Simulation summary

* alpha-quartz SiO2 (P3221), N on O's site next to interstitial Cu, charge +1, spin 1/2, about C1 symmetry, nucleus: O with 2 Si at 1.61 to 1.63 Å, 2.82 Å from the atom with the most spin: r²SCAN on HSE06 geometries (remark: in a test radical the isotropic part was over 25% off the all-electron value) isotropic hyperfine interaction with the oxygen-17 nucleus -2.12 MHz, ¹⁷O dipolar hyperfine coupling T (A∥ = a_iso + 2T) -1.41 MHz